Calculated properties

With r²SCAN+SOC, we obtain for the V_Te^× defect in Ga2 Sc5 Te1 in No. 69 (32-atom supercell, elemental reference states) (remark: doubtful: it includes the strain energy of another functional's geometry) a formation energy E_f of 4.0 eV.
Calculations on the V_Ni^× defect (12-fold site) in Ni6 P2 Sr1 in No. 123 (36-atom supercell, elemental reference states) with r²SCAN yield a formation energy E_f of 1.0 eV.
Calculations on a neutral Al-on-B antisite in GaAlBP3 in P3m1 (54-atom cell, from the pure elements) with GGA-PBEsol yield a formation energy E_f of -1.8 eV.
Calculations on a neutral N vacancy (next to 3 Nb and 3 Ta) in Ta3Nb2N5 in P-6m2 (40-atom cell, from the pure elements) with r²SCAN-L (remark: doubtful: it includes the strain energy of another functional's geometry) yield a formation energy E_f of 4.8 eV.
With r²SCAN, we obtain for the Ni_i^× defect in Bi2 Ni1 Ti6 in No. 157 (27-atom supercell, elemental reference states) a formation energy E_f of 0.3 eV.
Calculations on a neutral Ga vacancy in Ga2Sn2Bi in I4/mmm (25-atom cell, from the pure elements) with MACE-MPA-0 (machine-learned potential) yield a formation energy E_f of 0.4 eV.
With PET-OMat-S (machine-learned potential), we obtain for the Pd_La^× defect in B1 La2 Pd6 in No. 164 (27-atom supercell, elemental reference states) a formation energy E_f of 2.6 eV.
With r²SCAN, we obtain for the Sr_Al^× defect in Al2 S4 Sr1 in No. 66 (28-atom supercell, elemental reference states) a formation energy E_f of 1.3 eV.